Within PBEsol, Y5ScSb6 (space group C2/m) is found to have a volume of 28.0 Å³ per atom. GeBi₄Se₇ (space group #164) was studied in rev-vdW-DF2, where its volume equals 27.8 Å³ per atom.